We ran LAK on Mg10Zn11Al2Si21P44 in C2 and found that its volume is 20.2 Å³/atom.

When Ac2S3 in Pnma is calculated with DFT (r2SCAN), the volume is 27.9 Å³/atom.

When BaSr5O6 in C2/m is calculated with DFT (r2SCAN), the volume is 17.9 Å³/atom.

We ran DFT (r2SCAN) on Sr12GdBi10Cu12ScS36 in Pm and found that its volume is 22.5 Å³/atom.

We ran DFT (r2SCAN) on ZrRe2 in R-3m and found that its volume is 17.4 Å³/atom.

When K3Ir9In3Sn8 in P-6m2 is calculated with r²SCAN+rVV10, the volume is 24.2 Å³/atom.

When Ag2SnCl4 in Fmm2 is calculated with r²SCAN+rVV10, the volume is 23.8 Å³/atom.

When Ca3Tm2Ge3O12 in Ia-3d is calculated with DFT (r2SCAN), the volume is 12.9 Å³/atom.